Calculated properties

When CdZnGeSe4 [I-4] is calculated with at 0 K, r2SCAN, the max. clamped EO coefficient r$_{ij}$ is 5.13 pm/V, the maximum clamped electro-optic figure of merit n³r is 83.4 pm/V and the maximum clamped n³r/ε (ε along the applied field) is 8.71 pm/V. When ordered Ga$_{1.25}$Al$_{0.75}$Se$_3$ [R3m] is calculated with at 0 K, r2SCAN+rVV10, the max. clamped EO coefficient r$_{ij}$ is 9.58 pm/V, the maximum clamped electro-optic figure of merit n³r is 166.8 pm/V and the n³r^S/ε in the optimum orientation (ε ∥ applied field) is 20.50 pm/V. When the lanthanum gallium nitride LaGaN$_2$ [Pna2$_1$] is calculated with at 0 K, r2SCAN, the max. clamped EO coefficient r$_{ij}$ is 8.62 pm/V, the maximum clamped n³r/ε (ε along the applied field) is 6.40 pm/V and the maximum clamped electro-optic figure of merit n³r is 141.8 pm/V. We ran at 0 K, r2SCAN on K$_3$TaNb$_2$O$_6$(BO$_3$)$_2$ [Cm] and found that its max. clamped EO coefficient r$_{ij}$ is 50.33 pm/V, its maximum clamped electro-optic figure of merit n³r is 422.2 pm/V and its maximum clamped n³r/ε (ε along the applied field) is 5.93 pm/V. We ran at 0 K, r2SCAN+rVV10 on sodium metavanadate [R3c] and found that its max. clamped EO coefficient r$_{ij}$ is 23.04 pm/V, its maximum clamped electro-optic figure of merit n³r is 258.8 pm/V and its n³r^S/ε in the optimum orientation (ε ∥ applied field) is 17.56 pm/V. When CuBSeS [Cc] is calculated with at 0 K, r2SCAN, the max. clamped EO coefficient r$_{ij}$ is 1.01 pm/V, the maximum clamped n³r/ε (ε along the applied field) is 2.46 pm/V and the maximum clamped electro-optic figure of merit n³r is 23.3 pm/V. We ran at 0 K, r2SCAN on wurtsalt ZnZrN$_2$ and found that its max. clamped EO coefficient r$_{ij}$ is 3.21 pm/V, its maximum clamped n³r/ε (ε along the applied field) is 2.20 pm/V and its maximum clamped electro-optic figure of merit n³r is 74.8 pm/V. We ran at 0 K, r2SCAN on the rubidium potassium tantalum oxide RbKTa$_2$O$_6$ [R3m] and found that its max. clamped EO coefficient r$_{ij}$ is 73.38 pm/V, its maximum clamped electro-optic figure of merit n³r is 779.6 pm/V and its maximum clamped n³r/ε (ε along the applied field) is 8.49 pm/V. We ran at 0 K, r2SCAN on ordered Sc$_{0.5}$Al$_{0.5}$N [Pna2$_1$] and found that its max. clamped EO coefficient r$_{ij}$ is 2.51 pm/V, its maximum clamped electro-optic figure of merit n³r is 29.8 pm/V and its maximum clamped n³r/ε (ε along the applied field) is 1.99 pm/V. When SrSbSe$_2$F [Pca2$_1$] is calculated with at 0 K, r2SCAN+rVV10, the max. clamped EO coefficient r$_{ij}$ is 35.90 pm/V, the maximum clamped electro-optic figure of merit n³r is 1250.3 pm/V and the n³r^S/ε in the optimum orientation (ε ∥ applied field) is 66.24 pm/V. We ran at 0 K, r2SCAN+rVV10 on NaSbSeS [Cc] and found that its max. clamped EO coefficient r$_{ij}$ is 26.46 pm/V, its maximum clamped electro-optic figure of merit n³r is 546.6 pm/V and its n³r^S/ε in the optimum orientation (ε ∥ applied field) is 40.83 pm/V. We ran at 0 K, r2SCAN on KNaV$_2$W$_2$O$_{12}$ [Pc] and found that its max. clamped EO coefficient r$_{ij}$ is 30.41 pm/V, its maximum clamped electro-optic figure of merit n³r is 296.3 pm/V and its maximum clamped n³r/ε (ε along the applied field) is 7.28 pm/V. When the indium tin iodide InSnI$_3$ [R3c] is calculated with at 0 K, r2SCAN+rVV10, the max. clamped EO coefficient r$_{ij}$ is 46.66 pm/V, the maximum clamped electro-optic figure of merit n³r is 889.0 pm/V and the n³r^S/ε in the optimum orientation (ε ∥ applied field) is 12.84 pm/V. When the potassium vanadium molybdenum oxide KVMoO$_6$ [Cc] is calculated with at 0 K, r2SCAN, the max. clamped EO coefficient r$_{ij}$ is 44.49 pm/V, the maximum clamped n³r/ε (ε along the applied field) is 18.29 pm/V and the maximum clamped electro-optic figure of merit n³r is 421.1 pm/V. We ran at 0 K, r2SCAN+rVV10 on LiZnPSe$_4$ [I$\bar{4}$] and found that its max. clamped EO coefficient r$_{ij}$ is 4.43 pm/V, its maximum clamped electro-optic figure of merit n³r is 58.0 pm/V and its maximum clamped n³r/ε (ε along the applied field) is 7.17 pm/V. We ran at 0 K, r2SCAN+rVV10 on the vanadium molybdenum oxide V$_2$Mo$_2$O$_{11}$ [P1] and found that its max. clamped EO coefficient r$_{ij}$ is 33.18 pm/V, its maximum clamped electro-optic figure of merit n³r is 469.9 pm/V and its n³r^S/ε in the optimum orientation (ε ∥ applied field) is 12.53 pm/V.